First-principles data

MACE-MPA-0 (machine-learned potential) run on Cd2Pd [No. 12] finished: bulk modulus = 74 GPa